- amorphous In-Ga-Zn-O (In:Ga:Zn = 2:1:3), O atom (bonded to 2 In and 2 Zn at 2.00 to 2.18 Å), defect-free, melt-quenched sample 6: LAK on r2SCAN geometries (remark: such values missed their lab check; a learned potential made the glass) quadrupole coupling C_Q of ¹⁷O 1.62 MHz
- wurtzite AlN (P63mc), Ti on Al's site next to Zr on Al's site, charge +1, spin 1/2, about Cs symmetry, nucleus: Ti with 4 N at 1.94 to 2.07 Å, part of the defect and with the most spin: HSE06 (remark: not checked against measurements) quadrupole coupling eQVzz/h of ⁴⁷Ti -29.9 MHz, field-gradient asymmetry η 0.22
- free-standing (010) slab of polar orthorhombic (Pca21) Hf0.5Zr0.5O2 with 6 cation layers, both faces modified, each with 1 × (2 Cl replacing one O) per 27 Å² cell, Hf and Zr occupying alternate planes, polar along c: LDA on r2SCAN+rVV10 geometries (remark: not checked against measurements; the bare film is only metastable) energy change from the bare film (per O replaced by 2 Cl, taking up HCl and giving off H2O, negative if favorable) -1.775 eV
- CHCHCC adsorbed on Si/Ti-terminated Ti5Si3(0001): r2SCAN+rVV10//rev-vdW-DF2 (remark: the same calculation in rev-vdW-DF2 missed its lab check; run without spin, with rev-vdW-DF2's change with spin added; the program warned about an electronic state) formation energy (against CH4(g) and H2(g)) 4.29 eV
- amorphous Ta2O5 with OH (rearranged, 4.7 HCl adsorbed per nm²), removal of one surface atom as H2O(g), lateral cell area of 1.27 nm²: r2SCAN+rVV10 (remark: not checked against measurements; a rebuilt layer, which a real surface needn't reach; an upper bound; one patch of a glass that a learned potential made; the starting surface has a lower form) removal energy (at the easiest site found, with any ligands taken from the surface) 0.79 eV
- zinc-blende SZn (F-43m), P incorporated on the S sublattice: HSE06 distance from the P atom to its nearest neighbour, S (charge +1) 2.22 Å, displacement of the P atom from the lattice site (charge +1) 0.59 Å, distance from the P atom to its nearest neighbour, Zn (charge 0) 2.30 Å, displacement of the P atom from the lattice site (charge 0) 0.07 Å
- a-GaZnO (Ga:Zn = 1:5), O atom (bonded to 4 Zn; 3.13 Å from the defect) at interstitial H (charge -1; as a hydroxyl; nearest metals Zn at 2.3 Å, Zn at 2.4 Å, Zn at 2.5 Å, Ga at 2.5 Å and Zn at 2.7 Å): r2SCAN (remark: such values missed their lab check; a learned potential made the glass; metals trap two of the electrons, and in HSE06 such forms are almost never as stable as charge +1; includes a lasting rearrangement of the glass) quadrupole coupling C_Q of ¹⁷O -1.23 MHz, field-gradient asymmetry η 0.85
- cubic Y2O3 (Ia-3), interstitial H next to interstitial H, charge +1, spin 1/2, about C1 symmetry, nucleus: O with 4 Y at 2.24 to 2.32 Å and 1 H at 2.54 Å, 2.54 Å from the atom with the most spin: r2SCAN on HSE06 geometries (remark: this charge is never the stable one; in a test radical the isotropic part was over 25% off the all-electron value) isotropic ¹⁷O hyperfine coupling a -15.2 MHz, axial ¹⁷O hyperfine coupling b (A∥ = a + 2b) -9.74 MHz
- 4H-CSi (P6_3mc), O–Ti complex (O_i–Ti_Si), polytype 4H, defect charge 0, positions: C (4-fold Si coordination, 1.88-1.90 Å) and Si (4-fold C coordination, 1.88-1.89 Å): r2SCAN (remark: such values missed their lab check) initial-state Si 2p binding-energy shift from the perfect crystal (mean over 2 atoms 2.9 Å from the defect's centre) 0.03 eV, initial-state C 1s binding-energy shift from the perfect crystal (one atom 3.3 Å from the defect's centre) 0.20 eV, initial-state C 1s binding-energy shift from the perfect crystal (mean over 2 atoms 3.6 Å from the defect's centre) 0.12 eV, initial-state Si 2p binding-energy shift from the perfect crystal (mean over 2 atoms 3.7 Å from the defect's centre) -0.04 eV
- bilayer of BiTeI (Te-Bi-I from the bottom) sliding from AbC AbC to AbC BcA stacking, atomic planes listed from the bottom, A/B/C for anions and a/b/c for cations: LDA (remark: not checked against measurements) peak interlayer shear stress (out of AbC AbC stacking) 417 MPa
- reaction AlH2(EtCp)* → AlH(EtCp)* + H* on Al-terminated Ni2Al3(10-11): rev-vdW-DF2 (remark: this method puts whole depositions too far uphill; an adsorbate's ring lies on the surface, and has nearly left its metal) reaction energy (each species adsorbed separately) 0.07 eV
- perovskite BaZrO3 with 1 Ta for Zr and 1 N for O in 8 formula units, lowest arrangement found, stress-free, space group P4, pseudocubic axes a ≤ b ≤ c, single domain at 0 K and fixed strain: PBEsol (remark: not checked against measurements) permittivity between fields of ±1 MV/cm (along b) 63.9, polarization induced by 1 MV/cm (along b) 5.57 μC/cm², energy density stored at 1 MV/cm (along b) 2.76 J/cm³
- CoSi2 (cobalt silicide) (Fm-3m), O hopping between interstitial positions: RPBE on rescaled r2SCAN geometries (remark: not checked against measurements; one hop wasn't confirmed by a DFT saddle, so a barrier may be higher) migration barrier for diffusion in three dimensions (without zero-point energy) 0.95 eV, migration barrier for diffusion in three dimensions (with zero-point energy from r2SCAN) 0.94 eV
- O vacancy with 2 N in place of 2 O beside it near the interface of amorphous Al2O3 on amorphous SiO2, 1.2 Å into the a-Al2O3 from interface 1: HSE06 (remark: one site in one model; a metastable level; includes a wider rearrangement of the stack; an unsure charge correction; this method missed its lab check) transition level above valence band of amorphous Al2O3 (-3/-4) 2.54 eV
- bare Al(111), Cl atom (in AlCl2; bonded to Al) of the adsorbed product of the step AlCl3 → AlCl2* + Cl*, coverage 0.91 per nm²: r2SCAN+rVV10 (remark: the product may have lower forms) bond length Cl-Al 2.10 Å, height above the adsorbate-free surface's top heavy atom 3.9 Å
- amorphous In-Ga-Zn-O (In:Ga:Zn = 1:3:2), O atom (neighbours Ga at 1.86 Å (which has 3 O), In at 2.08 Å (4 O), In at 2.15 Å (5 O); 2.6 Å from the defect) at an O vacancy holding one H (charge 0; as H on metal; the missing O was bonded to 1 In and 2 Ga; nearest metals Ga at 1.7 Å, In at 2.2 Å, Ga at 2.8 Å, Ga at 2.8 Å and Ga at 3.3 Å): LAK on r2SCAN geometries (remark: a learned potential made the glass; this form is never the stable one in HSE06) net s spin on the atom (in its PAW sphere) 0.006 electrons, net p spin on the atom (in its PAW sphere) 0.069 electrons